Compound & Space group & Case & Functional & Remark & Result & lab value \\
\hline
double perovskite Ca₂CrSbO₆ & - & - & MACE-MPA-0 (machine-learned potential) & - & softest optical mode frequency at q = 0 (negative if unstable) 109.3 cm-1 & - \\
Sr2InAs2 & Cc & neutral H interstitial, 30-atom cell & r2SCAN+SOC & - & electronic DOS in a window of about ±0.4 eV centered on the Fermi energy 0.163 states/eV per atom & - \\
tetragonal titanium tantalum germanide TiTa₂Ge₂(100) surface & P4/mbm & film thickness 13.4 Å & PBEsol & - & electronic DOS in a window of about ±0.2 eV centered on the Fermi energy 0.639 states/eV per atom & - \\
tetragonal CaNi₈ intermetallic & I4/mmm & neutral interstitial N atom (Nᵢ), 27-atom supercell, referenced to the pure elements & r2SCAN & - & defect formation energy -0.10 eV & - \\
tetragonal MgLaCu₂Al intermetallic & I4̄m2 & (100)-oriented surface, film thickness 8.3 Å & TM & doubtful & electronic DOS in a window of about ±0.2 eV centered on the Fermi energy 0.874 states/eV per atom & - \\
NaLaOsH6 & F-43m & Mg substituting for Na, 1 in 8 & r2SCAN & - & a-axis lattice constant 7.314 angstrom; ⟨d⟩ from the doped site to its 12 NNs 2.517 angstrom; change in cell volume per atom -0.553 % & - \\
AuAl & P-31m & Cd substituting for Al, 1 in 18 & PBEsol & - & electronic DOS in a window of about ±0.4 eV centered on the Fermi energy 0.229 states/eV per atom & - \\
tetragonal iron indium sulfide FeIn₂S₄(101) surface & I4̄2m & film thickness 14.8 Å & TASK & - & maximum local spin moment 3.479 μB & - \\
HgCr2O4 & Fd-3m & Zn substituting for Hg, 1 in 4 & PBEsol & - & electronic DOS in a window of about ±0.4 eV centered on the Fermi energy 0.259 states/eV per atom; spin polarization around the Fermi energy 95.53 %; net spin magnetic moment per cell 23.97 μB; maximum local spin moment 2.841 μB & - \\
triclinic Cd₂SnSe₃S & P1 & - & PET-OMAD-S (machine-learned potential) & - & GH 15.04 GPa; polycrystalline Young's modulus (Hill) 38.50 GPa; highest Γ-point phonon frequency of the simulation cell 315.0 cm-1; E_mix (ref. Cd₂SnSe₄ and Cd₂SnS₄, both I4̄) 1.457 meV/atom; ν_VRH 0.280; polycrystalline longitudinal sound velocity 3.022 km/s & - \\
tetragonal Cs₂SnCl₄Br₂(100) surface & I4/mmm & film thickness 3.8 Å & r2SCAN+SOC & doubtful: it includes the strain energy of another functional's geometry & E_surf 0.12 J/m² & - \\
monoclinic barium aluminum oxide BaAl₂O₄ & C2 & - & HSE06+BSE & - & n_BSE(589 nm) 1.803 & BaAl2O4 (P63): refractive index = 1.683 (at 589 nm) \\
monoclinic titanium hafnium tantalum selenide TiHf₂TaSe₈ & P2/m & - & r2SCAN+D3(BJ) & - & a-axis lattice constant 6.305 angstrom; lattice constant b 3.638 angstrom; c-axis length 12.35 angstrom & - \\
Nb8Ru & - & (101) film, about 9 Å thick ({310} on the underlying cubic axes) & HSEsol & doubtful: this k-mesh is coarse for a metal & work function Φ 3.64 eV & - \\
Ca2MnBr6 & C2/m & sheet, 1 layer & HSE06 & - & electron affinity χ 2.89 eV & - \\
tetragonal potassium indium bromide K₃In₂Br₅ & I4/mmm & neutral missing K atom (V_K) (site 2 of 2), 30 atoms/cell & AM05 & - & computed maximum bandgap in the neighbourhood of the Fermi energy 1.584 eV; computed electronic gap between occupied and empty levels 0.000 eV & - \\